Computed values

DFT (r2SCAN) run on amorphous In-Ga-Zn oxide (In:Ga:Zn = 1:2:1), O atom (bonded to 3 Ga; 2.89 Å from the defect) at an O vacancy (charge 0; the missing O was bonded to 1 In and 2 Ga; nearest metals Ga at 1.4 Å, Ga at 1.5 Å, In at 3.3 Å, In at 3.4 Å and Ga at 3.5 Å) (remark: not checked against measurements; a learned potential made the glass; includes a lasting rearrangement of the glass; with the core hole its sign may differ) finished: O 1s XPS binding energy shift (initial-state approximation) referenced to the mean of all O sites in the defect-free film = 0.36 eV, change in the atom's initial-state O 1s binding energy on introducing the defect = 0.41 eV
DFT (r2SCAN) run on non-crystalline In-Ga oxide of metal composition In:Ga = 1:1, O atom (bonded to 2 In and 1 Ga; 3.47 Å from the defect) at interstitial H (charge -1; as a hydroxyl; nearest metals Ga at 2.3 Å, In at 2.6 Å, In at 2.7 Å, Ga at 2.7 Å and Ga at 2.7 Å) (remark: not checked against measurements; a learned potential made the glass; metals trap two of the electrons, and in HSE06 such forms are almost never as stable as charge +1; includes a lasting rearrangement of the glass; without the cell's charged background, about 0.2 eV higher per unit of positive charge; with the core hole its sign may differ) finished: O 1s XPS binding energy shift (initial-state approximation) referenced to the mean of all O sites in the defect-free film = 0.24 eV, change in the atom's initial-state O 1s binding energy on introducing the defect = 0.34 eV
DFT (r2SCAN) run on amorphous phase of In-Ga-Zn-O with 1:3:2 cation stoichiometry, O atom (bonded to 1 In, 1 Ga and 1 Zn; 3.28 Å from the defect) at an O vacancy (charge +2; the missing O was bonded to 1 In, 1 Ga and 2 Zn; nearest metals Ga at 1.9 Å, Zn at 2.3 Å, Zn at 2.3 Å, In at 2.8 Å and Zn at 3.4 Å) (remark: not checked against measurements; a learned potential made the glass; without the cell's charged background, about 0.2 eV higher per unit of positive charge; with the core hole its sign may differ) finished: O 1s XPS binding energy shift (initial-state approximation) referenced to the mean of all O sites in the defect-free film = 0.22 eV, change in the atom's initial-state O 1s binding energy on introducing the defect = 0.22 eV
DFT (r2SCAN) run on am-In2O3, O atom (of a hydroxyl; neighbours In at 2.11 Å (which has 6 O), In at 2.24 Å (6 O), In at 2.40 Å (5 O); H at 1.022 Å; 1.02 Å from the defect) at interstitial H (charge -1; as a hydroxyl; nearest metals In at 2.4 Å, In at 2.5 Å, In at 2.7 Å, In at 2.9 Å and In at 2.9 Å) (remark: not checked against measurements; a learned potential made the glass; it may ionize in a larger cell; metals trap two of the electrons, and in HSE06 such forms are almost never as stable as charge +1; includes a lasting rearrangement of the glass; without the cell's charged background, about 0.2 eV higher per unit of positive charge; with the core hole its sign may differ) finished: O 1s XPS binding energy shift (initial-state approximation) referenced to the mean of all O sites in the defect-free film = 0.56 eV, change in the atom's initial-state O 1s binding energy on introducing the defect = 0.29 eV
DFT (r2SCAN) run on non-crystalline In-Zn oxide of metal composition In:Zn = 1:1, O atom (bonded to 1 In and 3 Zn; 3.87 Å from the defect) at interstitial H (charge +1; as a hydroxyl; nearest metals Zn at 2.3 Å, Zn at 2.3 Å, Zn at 2.6 Å, Zn at 2.9 Å and In at 3.0 Å) (remark: not checked against measurements; a learned potential made the glass; without the cell's charged background, about 0.2 eV higher per unit of positive charge; with the core hole its sign may differ) finished: O 1s XPS binding energy shift (initial-state approximation) referenced to the mean of all O sites in the defect-free film = 0.10 eV, change in the atom's initial-state O 1s binding energy on introducing the defect = -0.01 eV
DFT (r2SCAN) run on amorphous phase of In-Ga-Zn-O with 3:2:1 cation stoichiometry, O atom (bonded to 3 In and 1 Ga; 2.60 Å from the defect) at an O vacancy (charge +2; the missing O was bonded to 4 In; nearest metals In at 2.2 Å, In at 2.4 Å, In at 2.5 Å, In at 2.5 Å and In at 3.0 Å) (remark: not checked against measurements; a learned potential made the glass; without the cell's charged background, about 0.2 eV higher per unit of positive charge; with the core hole its sign may differ) finished: O 1s XPS binding energy shift (initial-state approximation) referenced to the mean of all O sites in the defect-free film = 0.24 eV, change in the atom's initial-state O 1s binding energy on introducing the defect = 0.36 eV
DFT (r2SCAN) run on amorphous InGaZnO4 of low density (5.53 g/cm³), interstitial H (charge -1) (remark: not checked against measurements; a learned potential made the glass; without the cell's charged background, about 0.2 eV higher per unit of positive charge; with the core hole its sign may differ; some sites include a lasting rearrangement of the glass; most sites probably have a lower form) finished: ΔBE(O 1s) (initial state, with defect minus without for the same atoms, mean over O at r ≤ 4 Å from the defect, 32-site average) = -0.17 eV, O 1s core-level shift ΔEB in the initial-state approximation, averaged over all O within 4 Å of the defect and referenced to those atoms without the defect (lowest value among 32 sites) = -0.27 eV, initial-state ΔEB(O 1s) (mean for the defect's O neighbors within 4 Å, referenced to the same atoms in the defect-free cell, highest of 32 sites) = 0.04 eV
DFT (r2SCAN) run on non-crystalline In-Ga oxide of metal composition In:Ga = 3:1, O atom (bonded to 4 In; 2.52 Å from the defect) at interstitial H (charge -1; as H on metal; nearest metals In at 1.9 Å, In at 2.0 Å, Ga at 2.7 Å, In at 3.2 Å and In at 3.2 Å) (remark: not checked against measurements; a learned potential made the glass; usually not the lowest form at this charge; includes a lasting rearrangement of the glass; without the cell's charged background, about 0.2 eV higher per unit of positive charge; with the core hole its sign may differ) finished: O 1s XPS binding energy shift (initial-state approximation) referenced to the mean of all O sites in the defect-free film = -0.37 eV, change in the atom's initial-state O 1s binding energy on introducing the defect = -0.04 eV
DFT (r2SCAN) run on amorphous Ga2O3, O atom (bonded to 3 Ga; 2.07 Å from the defect) at an O vacancy (charge 0; the missing O was bonded to 3 Ga; nearest metals Ga at 2.1 Å, Ga at 2.1 Å, Ga at 2.3 Å, Ga at 3.0 Å and Ga at 3.2 Å) (remark: not checked against measurements; a learned potential made the glass; with the core hole its sign may differ) finished: O 1s XPS binding energy shift (initial-state approximation) referenced to the mean of all O sites in the defect-free film = -0.21 eV, change in the atom's initial-state O 1s binding energy on introducing the defect = -0.36 eV
DFT (r2SCAN) run on non-crystalline In-Ga oxide of metal composition In:Ga = 1:5, O atom (bonded to 2 In and 1 Ga; 2.69 Å from the defect) at an O vacancy (charge +2; the missing O was bonded to 1 In and 2 Ga; nearest metals Ga at 2.1 Å, In at 2.3 Å, Ga at 3.1 Å, Ga at 3.5 Å and In at 3.6 Å) (remark: not checked against measurements; a learned potential made the glass; without the cell's charged background, about 0.2 eV higher per unit of positive charge; with the core hole its sign may differ) finished: O 1s XPS binding energy shift (initial-state approximation) referenced to the mean of all O sites in the defect-free film = -0.40 eV, change in the atom's initial-state O 1s binding energy on introducing the defect = 0.49 eV
DFT (r2SCAN) run on amorphous In-Zn oxide (In:Zn = 5:1), O atom (bonded to 4 In; to 3 In without the defect; 3.62 Å from the defect) at interstitial H (charge -1; as H on metal; nearest metals In at 1.7 Å, In at 2.5 Å, In at 3.1 Å, In at 3.3 Å and In at 3.4 Å) (remark: not checked against measurements; a learned potential made the glass; usually not the lowest form at this charge; includes a lasting rearrangement of the glass; without the cell's charged background, about 0.2 eV higher per unit of positive charge; with the core hole its sign may differ) finished: O 1s XPS binding energy shift (initial-state approximation) referenced to the mean of all O sites in the defect-free film = -0.16 eV, change in the atom's initial-state O 1s binding energy on introducing the defect = -0.06 eV
DFT (r2SCAN) run on amorphous In-Zn oxide (In:Zn = 2:1), O atom (bonded to 4 In; 3.16 Å from the defect) at an O vacancy holding one H (charge +1; as H on metal; the missing O was bonded to 4 In; nearest metals In at 1.9 Å, In at 2.4 Å, In at 2.4 Å, In at 2.8 Å and Zn at 3.5 Å) (remark: not checked against measurements; a learned potential made the glass; without the cell's charged background, about 0.2 eV higher per unit of positive charge; with the core hole its sign may differ) finished: O 1s XPS binding energy shift (initial-state approximation) referenced to the mean of all O sites in the defect-free film = -0.35 eV, change in the atom's initial-state O 1s binding energy on introducing the defect = 0.04 eV
DFT (r2SCAN) run on amorphous Ga-Zn oxide (Ga:Zn = 1:5), O atom (neighbours Zn at 1.91 Å (which has 4 O), Zn at 1.99 Å (4 O), Zn at 2.02 Å (4 O), Zn at 2.49 Å (5 O)), defect-free, quenched sample 7 (remark: not checked against measurements; a learned potential made the glass) finished: O 1s XPS binding energy shift (initial-state approximation) referenced to the mean of all O sites in the defect-free film = -0.08 eV
DFT (r2SCAN) run on non-crystalline Ga-Zn oxide of metal composition Ga:Zn = 1:2, O atom (bonded to 1 Ga and 3 Zn; 3.42 Å from the defect) at an O vacancy holding two H (charge +2; as one H on metal and a hydroxyl; the missing O was bonded to 1 Ga and 3 Zn; nearest metals Zn at 1.7 Å, Zn at 2.0 Å, Zn at 2.9 Å, Ga at 3.0 Å and Zn at 3.1 Å) (remark: not checked against measurements; a learned potential made the glass; includes a lasting rearrangement of the glass; without the cell's charged background, about 0.2 eV higher per unit of positive charge; with the core hole its sign may differ) finished: O 1s XPS binding energy shift (initial-state approximation) referenced to the mean of all O sites in the defect-free film = 0.02 eV, change in the atom's initial-state O 1s binding energy on introducing the defect = 0.38 eV
DFT (r2SCAN) run on non-crystalline Ga-Zn oxide of metal composition Ga:Zn = 5:1, O atom (of a hydroxyl; neighbours Ga at 1.87 Å (which has 4 O), Ga at 1.91 Å (4 O); H at 0.988 Å; 0.99 Å from the defect) at two interstitial H from a split H2 (charge 0; as one H on metal and a hydroxyl; the metals nearest to either H are Ga at 1.6 Å, Ga at 2.4 Å, Ga at 2.5 Å, Zn at 2.8 Å and Ga at 3.0 Å) (remark: not checked against measurements; a learned potential made the glass; with the core hole its sign may differ) finished: O 1s XPS binding energy shift (initial-state approximation) referenced to the mean of all O sites in the defect-free film = 1.22 eV, change in the atom's initial-state O 1s binding energy on introducing the defect = 2.13 eV
DFT (r2SCAN) run on amorphous In-Zn oxide (In:Zn = 1:5), O atom (bonded to 1 In and 3 Zn; 2.85 Å from the defect) at an O vacancy holding two H (charge 0; as two H on metals; the missing O was bonded to 4 Zn; nearest metals Zn at 1.7 Å, Zn at 2.0 Å, Zn at 2.1 Å, Zn at 2.6 Å and In at 3.1 Å) (remark: not checked against measurements; a learned potential made the glass; with the core hole its sign may differ) finished: O 1s XPS binding energy shift (initial-state approximation) referenced to the mean of all O sites in the defect-free film = 0.13 eV, change in the atom's initial-state O 1s binding energy on introducing the defect = -0.11 eV
DFT (r2SCAN) run on amorphous phase of In-Ga-Zn-O with 2:1:3 cation stoichiometry, O atom (bonded to 1 In, 1 Ga and 1 Zn; 2.97 Å from the defect) at an O vacancy holding one H (charge +1; as H on metal; the missing O was bonded to 2 In and 2 Zn; nearest metals Zn at 2.0 Å, In at 2.3 Å, In at 2.3 Å, Zn at 3.0 Å and Zn at 3.1 Å) (remark: not checked against measurements; a learned potential made the glass; without the cell's charged background, about 0.2 eV higher per unit of positive charge; with the core hole its sign may differ) finished: O 1s XPS binding energy shift (initial-state approximation) referenced to the mean of all O sites in the defect-free film = -0.15 eV, change in the atom's initial-state O 1s binding energy on introducing the defect = 0.18 eV
DFT (r2SCAN) run on amorphous In-Ga-Zn oxide (In:Ga:Zn = 1:1:2), O atom (neighbours Ga at 1.82 Å (which has 4 O), Ga at 1.91 Å (4 O), Zn at 1.99 Å (4 O); 3.55 Å from the defect) at interstitial H (charge -1; as H on metal; nearest metals Ga at 1.7 Å, In at 1.9 Å, Zn at 2.8 Å, Zn at 2.9 Å and Zn at 3.2 Å) (remark: not checked against measurements; a learned potential made the glass; usually not the lowest form at this charge; without the cell's charged background, about 0.2 eV higher per unit of positive charge; with the core hole its sign may differ) finished: O 1s XPS binding energy shift (initial-state approximation) referenced to the mean of all O sites in the defect-free film = 0.13 eV, change in the atom's initial-state O 1s binding energy on introducing the defect = -0.57 eV
DFT (r2SCAN) run on amorphous Ga-Zn oxide (Ga:Zn = 2:1), O atom (bonded to 2 Ga and 1 Zn; to 3 Ga and 1 Zn without the defect; 2.61 Å from the defect) at an O vacancy holding one H (charge +1; as H on metal; the missing O was bonded to 2 Ga and 1 Zn; nearest metals Ga at 1.7 Å, Zn at 2.0 Å, Ga at 2.5 Å, Zn at 2.9 Å and Ga at 3.1 Å) (remark: not checked against measurements; a learned potential made the glass; includes a lasting rearrangement of the glass; without the cell's charged background, about 0.2 eV higher per unit of positive charge; with the core hole its sign may differ) finished: O 1s XPS binding energy shift (initial-state approximation) referenced to the mean of all O sites in the defect-free film = -0.19 eV, change in the atom's initial-state O 1s binding energy on introducing the defect = -0.61 eV
DFT (r2SCAN) run on amorphous In-Zn oxide (In:Zn = 1:2), O atom (bonded to 1 In and 3 Zn; 2.54 Å from the defect) at an O vacancy holding one H (charge -1; as H on metal; the missing O was bonded to 4 Zn; nearest metals Zn at 1.6 Å, Zn at 1.6 Å, Zn at 1.8 Å, Zn at 2.1 Å and Zn at 3.3 Å) (remark: not checked against measurements; a learned potential made the glass; it may ionize in a larger cell; metals trap two of the electrons, and in HSE06 such forms are almost never as stable as charge +1; without the cell's charged background, about 0.2 eV higher per unit of positive charge; with the core hole its sign may differ) finished: O 1s XPS binding energy shift (initial-state approximation) referenced to the mean of all O sites in the defect-free film = -0.29 eV, change in the atom's initial-state O 1s binding energy on introducing the defect = 0.03 eV
DFT (r2SCAN) run on amorphous phase of In-Ga-Zn-O with 3:1:1 cation stoichiometry, O atom (of a hydroxyl; neighbours Zn at 2.01 Å (which has 4 O), Zn at 2.13 Å (4 O), In at 2.28 Å (5 O); H at 1.031 Å; 1.03 Å from the defect) at interstitial H (charge -1; as a hydroxyl; nearest metals Zn at 2.3 Å, In at 2.5 Å, Zn at 2.5 Å, In at 2.7 Å and In at 3.0 Å) (remark: not checked against measurements; a learned potential made the glass; metals trap two of the electrons, and in HSE06 such forms are almost never as stable as charge +1; without the cell's charged background, about 0.2 eV higher per unit of positive charge; with the core hole its sign may differ) finished: O 1s XPS binding energy shift (initial-state approximation) referenced to the mean of all O sites in the defect-free film = 0.33 eV, change in the atom's initial-state O 1s binding energy on introducing the defect = 0.01 eV
DFT (r2SCAN) run on amorphous Ga-Zn oxide (Ga:Zn = 1:1), O atom (neighbours Ga at 1.90 Å (which has 4 O), Ga at 1.93 Å (3 O), Zn at 2.06 Å (4 O), Zn at 2.20 Å (4 O); 2.77 Å from the defect) at an O vacancy holding one H (charge +1; as H on metal; the missing O was bonded to 2 Ga and 1 Zn; nearest metals Ga at 1.8 Å, Ga at 2.7 Å, Zn at 3.0 Å, Zn at 3.5 Å and Ga at 3.6 Å) (remark: not checked against measurements; a learned potential made the glass; without the cell's charged background, about 0.2 eV higher per unit of positive charge; with the core hole its sign may differ) finished: O 1s XPS binding energy shift (initial-state approximation) referenced to the mean of all O sites in the defect-free film = 1.03 eV, change in the atom's initial-state O 1s binding energy on introducing the defect = 0.66 eV
DFT (r2SCAN) run on amorphous phase of In-Ga-Zn-O with 2:1:1 cation stoichiometry, O atom (bonded to 2 Ga and 2 Zn; 2.83 Å from the defect) at an O vacancy with one H 2.1 Å away (charge -1; as H on metal; the missing O was bonded to 2 Ga and 1 Zn; the metals nearest to the vacant site are Ga at 1.6 Å, Zn at 1.9 Å, Ga at 1.9 Å, Ga at 2.7 Å and Zn at 3.4 Å) (remark: not checked against measurements; a learned potential made the glass; it may ionize in a larger cell; metals trap two of the electrons, and in HSE06 such forms are almost never as stable as charge +1; without the cell's charged background, about 0.2 eV higher per unit of positive charge; with the core hole its sign may differ) finished: O 1s XPS binding energy shift (initial-state approximation) referenced to the mean of all O sites in the defect-free film = 0.64 eV, change in the atom's initial-state O 1s binding energy on introducing the defect = 0.23 eV
DFT (r2SCAN) run on amorphous In-Ga-Zn oxide (In:Ga:Zn = 1:4:1), O atom (bonded to 1 In and 3 Ga; 3.20 Å from the defect) at interstitial H (charge -1; as a hydroxyl; nearest metals Ga at 2.4 Å, Ga at 2.7 Å, In at 2.8 Å, In at 3.0 Å and Ga at 3.1 Å) (remark: not checked against measurements; a learned potential made the glass; metals trap two of the electrons, and in HSE06 such forms are almost never as stable as charge +1; without the cell's charged background, about 0.2 eV higher per unit of positive charge; with the core hole its sign may differ) finished: O 1s XPS binding energy shift (initial-state approximation) referenced to the mean of all O sites in the defect-free film = 0.52 eV, change in the atom's initial-state O 1s binding energy on introducing the defect = 0.02 eV
DFT (r2SCAN) run on non-crystalline In-Ga oxide of metal composition In:Ga = 2:1, O atom (bonded to 1 In and 2 Ga; 2.71 Å from the defect) at an O vacancy holding one H (charge -1; as H on metal; the missing O was bonded to 1 In and 2 Ga; nearest metals Ga at 1.7 Å, Ga at 1.9 Å, In at 1.9 Å, In at 3.2 Å and In at 3.3 Å) (remark: not checked against measurements; a learned potential made the glass; it may ionize in a larger cell; metals trap two of the electrons, and in HSE06 such forms are almost never as stable as charge +1; without the cell's charged background, about 0.2 eV higher per unit of positive charge; with the core hole its sign may differ) finished: O 1s XPS binding energy shift (initial-state approximation) referenced to the mean of all O sites in the defect-free film = 0.03 eV, change in the atom's initial-state O 1s binding energy on introducing the defect = 0.30 eV
DFT (r2SCAN) run on amorphous phase of In-Ga-Zn-O with 2:1:2 cation stoichiometry, O atom (neighbours Zn at 1.89 Å (which has 3 O), In at 2.05 Å (5 O), In at 2.13 Å (5 O); H at 2.23 Å; 1.83 Å from the defect) at an O vacancy with one H 3.5 Å away (charge -1; as H on metal; the missing O was bonded to 1 In, 1 Ga and 1 Zn; the metals nearest to the vacant site are Zn at 1.7 Å, In at 1.9 Å, In at 2.4 Å, Zn at 3.3 Å and In at 3.4 Å) (remark: not checked against measurements; a learned potential made the glass; it may ionize in a larger cell; metals trap two of the electrons, and in HSE06 such forms are almost never as stable as charge +1; without the cell's charged background, about 0.2 eV higher per unit of positive charge; with the core hole its sign may differ) finished: O 1s XPS binding energy shift (initial-state approximation) referenced to the mean of all O sites in the defect-free film = -0.47 eV, change in the atom's initial-state O 1s binding energy on introducing the defect = -0.67 eV